Calculations on Mg3HfIr8 in P3m1 with rev-vdW-DF2 yield a density of states within about 0.4 eV of the Fermi level of 0.634 states/eV per atom. Calculations on monoclinic ordered In0.625Ga0.375As in C2/m with r2SCAN meta-GGA (remark: doubtful) yield a density of states within about 0.4 eV of the Fermi level of 0.459 states/eV per atom. With DFT-LDA, we obtain for HfFe4Al8 in I4/mmm (at 7.5 GPa) a density of states within about 0.4 eV of the Fermi level of 0.560 states/eV per atom, a spin polarisation near the Fermi level of -4.89 %, a largest spin moment on one atom of 1.045 μB, a magnetocrystalline anisotropy (positive for an easy axis) of -0.129 meV/atom, a magnetocrystalline anisotropy per volume (positive for an easy axis) of -1.631 MJ/m³ and an orbital moment of the most magnetic element of 0.024 μB. With WC, we obtain for triclinic Al12NiCo in P-1 a density of states within about 0.4 eV of the Fermi level of 0.409 states/eV per atom. Calculations on Nb2S5 in C2/m with DFT-LDA yield a density of states within about 0.4 eV of the Fermi level of 0.342 states/eV per atom. Calculations on orthorhombic Al4Pt2NiRh in Imm2 (-1.6% uniaxial strain parallel to [010]) with HSE06 hybrid DFT yield a density of states within about 0.4 eV of the Fermi level of 0.325 states/eV per atom. Calculations on trigonal In4Cu4AgPt3 in P3m1 with AM05 yield a density of states within about 0.4 eV of the Fermi level of 0.319 states/eV per atom. With DFT (PBEsol), we obtain for orthorhombic AlZnCo2Rh2Ti2 in Pmmm a density of states within about 0.4 eV of the Fermi level of 0.590 states/eV per atom and an energy relative to the P-4m2 order of 4.034 meV/atom. Calculations on Cd2HfZrN4 in Imma (Imma order with 62% unlike pairs) with TASK yield a density of states within about 0.4 eV of the Fermi level of 0.061 states/eV per atom. With DFT-LDA, we obtain for monoclinic Mo2WTaS8 in Cm ((100) biaxial strain, ε∥ = -3.6%, ε⊥ = 0) a density of states within about 0.4 eV of the Fermi level of 0.301 states/eV per atom. Calculations on trigonal B2NP in P3m1 with optB88-vdW yield a density of states within about 0.4 eV of the Fermi level of 0.181 states/eV per atom. Calculations on rhombohedral Pb3Si13 in R3m (+3% uniaxial strain parallel to [0001]) with r2SCAN meta-GGA yield a density of states within about 0.4 eV of the Fermi level of 0.162 states/eV per atom, an energy relative to the unstrained cell of 8.648 meV/atom and a uniaxial stress, positive in tension of 3.793 GPa. Calculations on TaCoTe5 in Cmcm with rev-vdW-DF2 (remark: doubtful) yield a density of states within about 0.4 eV of the Fermi level of 0.578 states/eV per atom. With HSE06+D3(BJ), we obtain for hexagonal Sn3TaSe6Te2 in P-6m2 a density of states within about 0.4 eV of the Fermi level of 0.375 states/eV per atom. Calculations on Ir3Fe in Cmcm (+2% biaxial strain in the (001) plane) with N12 yield a density of states within about 0.4 eV of the Fermi level of 1.160 states/eV per atom and a largest spin moment on one atom of 2.247 μB. Calculations on orthorhombic Al12W2NbTi in Pmmm (+1% uniaxial strain parallel to [100]) with HSE03 yield a density of states within about 0.4 eV of the Fermi level of 0.271 states/eV per atom. Calculations on monoclinic RhPtCa2Si2 in P21/m with rSCAN yield a density of states within about 0.4 eV of the Fermi level of 0.525 states/eV per atom. With r2SCAN meta-GGA, we obtain for tetragonal Cu3Cr in I4/mmm (cell parameters taken from CrAu3) a density of states within about 0.4 eV of the Fermi level of 0.363 states/eV per atom, a largest spin moment on one atom of 4.004 μB and an orbital moment of the most magnetic element of -0.020 μB. Calculations on C14H12N2Se4 in P-1 with N12 yield a density of states within about 0.4 eV of the Fermi level of 0.104 states/eV per atom. With r2SCAN meta-GGA, we obtain for CaTiSeO6 in P-31m a density of states within about 0.4 eV of the Fermi level of 0.419 states/eV per atom, a spin polarisation near the Fermi level of -50.06 %, a largest spin moment on one atom of 0.171 μB and an energy relative to the P312 order of 259.8 meV/atom. Calculations on trigonal Al2InN2As in P3m1 (cell parameters taken from GaAl2N2As) with HSE06 hybrid DFT yield a density of states within about 0.4 eV of the Fermi level of 0.195 states/eV per atom. Calculations on trigonal Al3Lu9SO2 in P-3m1 with HSE06 hybrid DFT yield a density of states within about 0.4 eV of the Fermi level of 0.600 states/eV per atom, a shear modulus (Hill average) of 34.80 GPa, a Young's modulus (Hill average) of 91.69 GPa, an elastic constant C11 of 128.3 GPa, an elastic constant C12 of 60.03 GPa and an elastic constant C13 of 62.40 GPa. With vdW-DF-cx, we obtain for cubic MnF3 in Pm-3m (ferromagnetic (110) sheets with alternating magnetization) a density of states within about 0.4 eV of the Fermi level of 0.365 states/eV per atom and a largest spin moment on one atom of 3.462 μB. Measurements on MnF3 (monoclinic, C2/c) find an ordered moment of 4 μB (for Mn, 4.2 K). With HSE12s, we obtain for monoclinic HfY5N6 in C2/m (at 15 GPa) a density of states within about 0.4 eV of the Fermi level of 0.102 states/eV per atom. With HISS, we obtain for monoclinic Sn3In3Ni4 in P2/c a density of states within about 0.4 eV of the Fermi level of 0.277 states/eV per atom. With DFT (PBEsol), we obtain for TiMoHfO9 in P4mm (on the lattice of TiMoIrO9) a density of states within about 0.4 eV of the Fermi level of 0.586 states/eV per atom, a spin polarisation near the Fermi level of -65.17 % and a largest spin moment on one atom of 0.680 μB. With DFT (PBEsol), we obtain for tetragonal SnCd2La5 in I4/mcm a density of states within about 0.4 eV of the Fermi level of 1.256 states/eV per atom. Calculations on monoclinic Sn3Se4 in P21/c with rVV10 yield a density of states within about 0.4 eV of the Fermi level of 0.480 states/eV per atom, a shear modulus (Hill average) of 12.11 GPa, a Young's modulus (Hill average) of 32.63 GPa and a Poisson's ratio (Hill average) of 0.347. Calculations on rhombohedral Ag2TeBr6 in R-3 (R-3-type order, 33% pairs of dissimilar atoms) with rev-vdW-DF2 yield a density of states within about 0.4 eV of the Fermi level of 0.773 states/eV per atom and an energy relative to the R-3 order with 67% unlike pairs of 168.2 meV/atom. With r2SCAN meta-GGA, we obtain for In5GaN3As3 in P3m1 a density of states within about 0.4 eV of the Fermi level of 0.278 states/eV per atom. Calculations on monoclinic SnSi6CGe6 in Cm with r2SCAN meta-GGA yield a density of states within about 0.4 eV of the Fermi level of 0.066 states/eV per atom. With DFT (PBEsol), we obtain for tetragonal CrScO4 in I41/amd (ferromagnetic (001) sheets with alternating magnetization) a density of states within about 0.4 eV of the Fermi level of 0.430 states/eV per atom, a largest spin moment on one atom of 0.770 μB and an energy relative to the ferromagnetic start of 29.83 meV per Cr atom.